Within DFT-PBE, ordered Cd0.5Hg0.5S [F-43m] (remark: doubtful: it includes the strain energy of another functional's geometry) is found to have a formation enthalpy of -0.37 eV atom⁻¹.